Computed values

Q: What does TPSS give for Ni2Ga2Al (space group P-3m1) (+1% biaxial strain in the (0001) plane, other dimensions held)?
A: The density of states within about 0.2 eV of the Fermi level is 0.283 states/eV per atom.